Q: What does PET-OMat-S (machine-learned potential) give for ZrMnPt2 in P4/mmm?
A: The lowest zone-center optical phonon frequency (negative if imaginary) is 90.37 cm-1.